Computed values

O6TeW (P4/mmm, no. 123), at 3 GPa
functional: GGA-PBEsol
remark: doubtful
density of states within about 0.2 eV of the Fermi energy: 0.062 states/eV per atom